DFT results

Formula  Case  Functional  Remark  Bader charge of the reacting Pt atom at the transition state [e]  Bader charge of the reacting C atom at the transition state [e]  Bader charge of the reacting H atom at the transition state [e]
bare (111) face of platinum  reaction MoCp2H2 → C10H11Mo* + H* (by C-H scission; MoCp2H2 = bis(cyclopentadienyl)dihydridomolybdenum), 1.07 nm² cell  r²SCAN+rVV10  its electronic state is in doubt  -0.02  -0.20  0.12